DFT results

Li4CoSn2S7 (space group No. 5) / HSE / ρ 3.014 g/cm³ / mean nearest-neighbour distance 2.367 Å / lattice parameter a 12.64 Å / length of lattice vector b 5.579 Å / cell parameter along the c axis 8.632 Å / β (conventional cell) 97.02 degrees